{"compound": "Hf4N3", "space_group": "I4/mmm, tetragonal", "system": "neutral point defect V(N) (site 2 of 2), simulation box of 35 atoms", "method": "r²SCAN", "density of states within about 0.4 eV of the Fermi level [states/eV per atom]": 0.459}
{"compound": "Na2CdPb", "space_group": "F-43m, cubic", "system": "point defect Sn(Cd), 1 out of 8", "method": "r²SCAN", "density of states within about 0.4 eV of the Fermi level [states/eV per atom]": 0.216}
{"compound": "Ta5NbN6", "space_group": "Cm, monoclinic", "system": "neutral point defect V(Ta) (site 1 of 4), simulation box of 24 atoms", "method": "GGA-PBE", "density of states within about 0.4 eV of the Fermi level [states/eV per atom]": 0.273}
{"compound": "LaTiO3", "space_group": "R-3c, rhombohedral", "method": "WC", "density of states within about 0.4 eV of the Fermi level [states/eV per atom]": 0.433}
{"compound": "WMoSi4", "space_group": "P21/m", "method": "DFT-LDA", "density of states within about 0.4 eV of the Fermi level [states/eV per atom]": 0.119}
{"compound": "Pt2Al3", "space_group": "P-3m1, trigonal", "method": "GGA-PBE", "density of states within about 0.4 eV of the Fermi level [states/eV per atom]": 0.191}
{"compound": "zincblende Sn0.5Ge0.5", "system": "point defect In(Sn), 1 out of 16", "method": "r²SCAN", "remark": "doubtful", "density of states within about 0.4 eV of the Fermi level [states/eV per atom]": 0.118}
{"compound": "InCu3O2", "space_group": "R-3m, rhombohedral", "system": "point defect Cl(O), 1 out of 8", "method": "GGA-PBEsol", "density of states within about 0.4 eV of the Fermi level [states/eV per atom]": 0.185}